Computed values

r2SCAN+rVV10 run on Na2Ca5Si4S8 (space group P-3m1) finished: shear modulus = 33 GPa, Young's modulus (Y) = 83 GPa
DFT (r2SCAN) run on TlInF6 (space group Pmn21) finished: shear modulus = 40 GPa, Young's modulus (Y) = 102 GPa
DFT (r2SCAN) run on Na2LaTcO6 (space group P21, monoclinic) finished: shear modulus = 35 GPa, Young's modulus (Y) = 92 GPa
DFT (r2SCAN) run on InGa10N11 (space group Imm2, orthorhombic) finished: shear modulus = 105 GPa, Young's modulus (Y) = 266 GPa